Computed values

The (110) surface of Mn2FeAs (F-43m) (4.0 Å film) was studied in r²SCAN, where its density of states within about 0.2 eV of the Fermi level equals 0.689 states/eV per atom, its spin polarisation near the Fermi level equals -12.84 % and its largest spin moment on one atom equals 3.946 μB.